Calculated properties

r2SCAN+rVV10 gives the reaction O-AlMe(OiPr)* + H2O → O-AlMe(OH)* + iPrOH (co-reactant's ligand exchange; following O-H* + AlMe2(OiPr) → O-AlMe(OiPr)* + CH4; the grafted Al is bonded to one O and one OH of the surface) on α-cristobalite SiO2(101) with a single-silanol density of 4.9 nm⁻² (in-plane supercell area of 1.63 nm²) (remark: charges from the smooth valence density) a Bader charge of the reacting Al atom at the transition state of 2.42 e.

hybrid DFT (HSE06) gives Cl_Se adjacent to V_Se in the same Se plane, free-standing 2H-MoSe2 single layer (remark: a lower bound, as the guest's own compounds aren't counted; not checked against measurements) a formation energy when neutral (Mo-rich, with Cl from Cl2 gas) of 0.98 eV and a formation energy when neutral (Se-rich, with Cl from Cl2 gas) of 3.29 eV.

hybrid DFT (HSE06) gives a complex of an Y-for-Hf substitution and H in an interstitial position (Y_Hf–H_i) in hafnon (HfSiO4) (minimum-energy configuration at every charge state) (remark: not checked against measurements) a relaxation volume (charge +1, Fermi level at the valence band top) of 10.5 Å³ and a relaxation volume (charge +1, Fermi level at the conduction band bottom) of 14.5 Å³.

ωB97X-D3(BJ) gives the exchange reaction PtH3F3(g) + BH3(g) → PtH4F2(g) + BH2F(g) a B-H distance (reacting bond in the second reactant) of 1.20 Å, a B-H Mayer bond order (reacting bond in the second reactant) of 0.98 and a Hirshfeld charge on the B in the second reactant of 0.18 e.

DFT (r2SCAN) gives Si on Al's site next to interstitial O in alpha-Al2O3 (R-3c) (charge -1, C1 symmetry, local vibrational mode: the 2nd highest of 2, mostly of atoms other than the defect's Si and O) (remark: its lab check passed, but had no case like this) an isotope shift of the harmonic wavenumber (³⁰Si in place of ²⁸Si at the defect's Si) of -1.0 cm-1 and an isotope shift of the harmonic wavenumber (¹⁸O in place of ¹⁶O at a nearby O) of -23.6 cm-1.

HSE06 on r2SCAN geometries predicts that a Zn atom (bonded to 4 O at 1.94 to 2.27 Å) in amorphous In-Zn-O with In:Zn = 1:2 (melt-quench model no. 3, without defects) (remark: such values missed their lab check; a learned potential made the glass) has a quadrupole coupling C_Q of ⁶⁷Zn of 35.0 MHz.

RPBE predicts that an isolated Co adatom on 2 ML of pseudomorphic Ru on Ir(111) (remark: not checked against measurements; the added element's arrangement is assumed) has a hopping diffusion barrier in the easiest direction of 0.283 eV.

LAK ΔSCF on r2SCAN geometries gives an N atom (bonded to 5 Ta at 2.02 to 2.46 Å; 3.5 Å from the defect's centre; in the electrode's outer plane) at Al on Hf's site (3.2 Å into the monoclinic HfO2(001) from the electrode's outer plane) in a stack of monoclinic-phase HfO2(001) capacitor with TaN(001) electrodes (remark: atoms' shifts narrowly missed their lab check; one small model of the interface; the stack has a lower, rebuilt form; includes a wider rearrangement of the stack; atoms move off their sites) a core-level N 1s binding energy (from the Fermi level, calibrated to one measured line) of 397.64 eV and a core-level N 1s binding-energy shift (relative to the mean line inside the electrode without the defect) of 0.01 eV.

hybrid DFT (HSE06) predicts that V_O plus 2 N replacing 2 neighboring O, near the a-HfO2/a-In2O3 heterointerface (1.0 Å deep in a-HfO2, measured from interface 1) (remark: one site in one model; involves a charge at which two N have bonded as N2 or its anion; the defect moves or rebonds away from this site; this method missed its lab check) has an isotropic N-14 hyperfine coupling of the atom with the most spin (charge state +3) of 15.9 MHz.

r2SCAN+rVV10 predicts that polar o-ZrO2 with 6.25% of the cations replaced by Lu and 1.56% of the O sites left vacant as compensation ((111) film, 0% biaxial strain, one Zr30Lu2O63 SQS) has a mean polar displacement of the anions from their fluorite sites of 0.270 Å.

ωB97X-D3(BJ) gives the product complex of the gas-phase ligand exchange PtH(CH3)(cod) + AlH3 → PtH2(cod) + AlH2(CH3) (singlet; cod: 1,5-cyclooctadiene) a Al-C distance (bond that the reaction forms) of 1.96 Å and a Al-C Mayer bond order (bond that the reaction forms) of 1.08.

harmonic transition-state theory on RPBE//rev-vdW-DF2 predicts that MoOF4(ads) → MoF4(ads) + O(ads) on Mo(110) at a F precoverage of 10.7 nm⁻² (in-plane cell area 1.12 nm²) (remark: the layer has a lower arrangement that the search missed; the layer rearranges into a higher form than its reference, and a lower one may exist; the barrier may be far too high, as the top wasn't joined to the reactant; no saddle, as the path falls straight to the products; may be too fast, as any rise to the separated fragments isn't counted) has a log10 of the reaction probability per collision from the gas (300 °C, if the layer doesn't block it) of -5.7.

harmonic transition-state theory on RPBE//rev-vdW-DF2 gives SiHCl3* → SiHCl2* + Cl* on Mo3Si(110), Si-terminated, 3.0 CO nm⁻² precoverage (in-plane cell area 1.35 nm²) (remark: DFT didn't follow the whole path; the reactant is unbound in this method, so this means little) a log10 of the forward rate constant in s⁻¹ (200 °C) of 9.3, a log10 of the forward rate constant in s⁻¹ (300 °C) of 9.7 and a log10 of the forward rate constant in s⁻¹ (400 °C) of 10.1.

r2SCAN+rVV10 gives the band of the symmetric N-H stretch of NH2 bonded to Hf and N (one mode per cell) at the reacting site after the step N-HfCl3* + N2H4 → N-HfCl2(NHNH2)* + HCl (earlier: HfCl4 binds at N-H and loses Cl as HCl) on β-phase Si3N4 (0001) surface with areal densities of 6.0 NH2/nm² and 6.0 NH/nm² (in-plane cell area of 1.5 nm²) (remark: not checked against measurements; the product may have lower forms) an infrared intensity (per cell, field normal to the surface) of 0.0 km/mol.

G0W0@ωB97X-D3(BJ)//ωB97X-D3(BJ) predicts that gaseous SnH2Cl2 (name: dichlorodihydridotin) (remark: not checked against measurements) has a binding energy of occupied level 8 (counted from the highest, with levels of like energy grouped) of 24.7 eV and a binding energy of occupied level 9 (counted from the highest, with levels of like energy grouped) of 25.2 eV.

transition-state theory on PBEsol predicts that a single Mg adatom at an A step (with a square microfacet) of Hf(0001) (remark: the same calculation in r2SCAN+rVV10 missed its lab check on barriers) has a rate per path of descending the step by a hop (25 °C) of 45 s⁻¹, a rate per path of descending the step by a hop (100 °C) of 5900 s⁻¹, a rate per path of descending the step by a hop (250 °C) of 1.5e+06 s⁻¹ and a rate per path of descending the step by a hop (400 °C) of 3.3e+07 s⁻¹.

optB88-vdW//rev-vdW-DF2 predicts that the MoF5(a) + H(a) → MoF4(a) + HF(a) step on a β-Mo2N(001) slab with both Mo and N in the terminating layer (remark: this method puts whole depositions too far uphill) has a reaction energy (each species adsorbed separately) of 1.09 eV.

DFT (r2SCAN) gives an In atom (bonded to 6 O; 2.61 Å from the defect) at interstitial H (charge -1; as a hydroxyl; nearest metals In at 2.6 Å, In at 2.6 Å, In at 2.9 Å, In at 3.2 Å and In at 3.5 Å) in amorphous In-Ga-O with In:Ga = 3:1 (remark: not checked against measurements; a learned potential made the glass; metals trap two of the electrons, and in HSE06 such forms are almost never as stable as charge +1; without the cell's charged background, about 0.2 eV higher per unit of positive charge; with the core hole its sign may differ) an initial-state In 1s binding-energy shift (relative to its element's mean in the defect-free film) of 0.30 eV and an initial-state In 1s binding-energy shift (relative to the same atom without the defect) of 0.13 eV.

r2SCAN+rVV10 gives a vanadium-for-Cd substitution in hexagonal CdSe a Bader charge of the V atom (defect charge +1) of 1.43 e and a Bader charge of the V atom (defect charge 0) of 1.26 e.

binary-encounter-Bethe (BEB) theory on Hartree-Fock orbitals with an ωB97M-V threshold gives gaseous Ni(CO)2(NCMe) (name: (acetonitrile)dicarbonylnickel) (remark: not checked against measurements; its ionization threshold is unsure) an electron-impact ionization rate coefficient (Maxwellian electrons, kT = 2 eV) of 3.5e-16 m³/s, an electron-impact ionization rate coefficient (Maxwellian electrons, kT = 3 eV) of 2.2e-15 m³/s, an electron-impact ionization rate coefficient (Maxwellian electrons, kT = 5 eV) of 1.3e-14 m³/s and an electron-impact ionization rate coefficient (Maxwellian electrons, kT = 10 eV) of 7.4e-14 m³/s.

DFT (r2SCAN) gives a complex of an O-for-As substitution and a Si-for-Al substitution (O_As–Si_Al) in zincblende AlAs (F-43m) (charge 0, C3v symmetry, local vibrational mode: the highest of 8, 2-fold degenerate) an isotope shift of the harmonic wavenumber (¹⁸O in place of ¹⁶O at the defect's O) of -21.0 cm-1.

ωB97X-D3(BJ) gives the gas-phase conversion of RhCl3 to RhBrCl2 via protonolysis by HBr with release of HCl a H-Br distance (reacting bond in the second reactant) of 1.42 Å and a H-Br Mayer bond order (reacting bond in the second reactant) of 0.99.

DFT-PBEsol gives an α-In2Se3-type monolayer of AlInS3 (S-Al-S-In-S from the bottom) (the polar form is the one with its fourfold metal below, in the reversed form with its fourfold metal above, on the polar form's lattice) (remark: not checked against measurements) an energy relative to the polar form of 114.20 meV per 5-atom cell and an electrostatic potential step (vacuum above minus below) of 1.691 V.

PBE0-D3(BJ)//ωB97X-D3(BJ) gives the formation of Nb(CH3O)4(HCHO) and CH4 from Nb(CH3O)5 and CH3 via gas-phase abstraction (remark: the same calculation in ωB97M-V missed its lab check on transition metals' reaction enthalpies) a reaction enthalpy at 298 K of -56.5 kJ/mol.

hybrid DFT (HSE06) gives P on O's site in cubic Y2O3 (Ia-3) (remark: an unsure finite-size correction; the host's gap may be too narrow; not checked against measurements) a transition level above valence band (+7/+5) of 1.10 eV and a transition level below conduction band (+7/+5) of 4.55 eV.

r2SCAN+rVV10 on rev-vdW-DF2 geometries predicts that an ordered monolayer of the carboxylic acid C12H24O3 (R-COOH → RCOO* + ½ H2, R = 11-hydroxyundecyl) on bare Al(111) surface (coverage 4.15 molecules nm⁻², 2 per surface cell) (remark: this kind of calculation missed its lab check; such changes were mostly too negative; a thicker slab binds a little more weakly) has a change in work function on coating of -2.42 eV.

DFT (r2SCAN) predicts that an O atom (bonded to 2 In, 1 Ga and 1 Zn; to 1 In, 2 Ga and 1 Zn without the defect; 1.47 Å from the defect) at an O vacancy (charge +2; the missing O was bonded to 2 In, 1 Ga and 1 Zn; nearest metals In at 1.9 Å, Ga at 2.0 Å, In at 2.6 Å, In at 2.9 Å and Zn at 3.2 Å) in amorphous InGaZnO_x (In/Ga/Zn molar ratio 3/1/2) (remark: such values missed their lab check; a learned potential made the glass; includes a lasting rearrangement of the glass) has a quadrupole coupling C_Q of ¹⁷O of 1.69 MHz and a field-gradient asymmetry η of 0.81.

hybrid DFT (HSE06) predicts that substitutional N on an O site near the amorphous HfO2/amorphous InGa3Zn2O8 interface (1.5 Å into the amorphous InGa3Zn2O8 from interface 1, at a site bonded to 2 Ga + 1 Hf, Fermi level at the VBM of amorphous InGa3Zn2O8, against N2 molecules and O2 molecules) (remark: one site in one model; includes a wider rearrangement of the stack; not converged with the cell's size; its depth differs with its charge; not checked against measurements) has a formation energy (charge +5) of -8.85 eV and a formation energy (charge +4) of -6.37 eV.

DFT-PBEsol predicts that the band of the Si-S stretch of SH bonded to Si and Zn (one mode per cell) at the reacting site after the step S-H* + SiMe3(NMe2) → S-SiMe3* + HNMe2 on H2S-covered zinc-blende ZnS(110) (one molecule per topmost Zn, degree of dissociation into SH and H equal to 1/3) (in-plane cell area of 1.2 nm²) (remark: not checked against measurements; the product may have lower forms) has an infrared intensity (per cell, field normal to the surface) of 12 km/mol.

rev-vdW-DF2 gives solid Hg2(S2CNEt2)4 (molecular crystal, space group P21/c, 2 formula units per primitive cell) a mean Hg-S bond length of 2.616 Å, a shortest intermolecular S-H contact of 2.74 Å, a shortest intermolecular C-H contact of 2.70 Å, a shortest intermolecular S-C contact of 3.54 Å and a shortest intermolecular Hg-C contact of 3.85 Å.

r2SCAN-D4/SMD//B3LYP-D4 with no outer waters and a literature proton hydration energy predicts that the aqueous half-reaction [VO2F(OH)]⁻ + H2O + e⁻ ⇌ [VOF(OH)3]²⁻ (remark: the same calculation in ωB97M-V/SMD missed its lab check; the method's mean absolute error on like measurements is 0.26 V) has a standard reduction potential vs SHE of -0.97 V.

DLPNO-CCSD(T)/CBS//B3LYP-D4 plus ωB97M-V/SMD solvation with no outer waters gives the complexation reaction [Al(H2O)6]³⁺ + C8H4O4²⁻ = [Al(C8H4O4)(H2O)4]⁺ + 2 H2O in water (ligand, in any protonation state: phthalate) (remark: the same calculation in ωB97M-V/SMD missed its lab check; the method's mean absolute error on like measurements is 9.5 log units) a log10 of the binding constant at 25 °C of 22.1.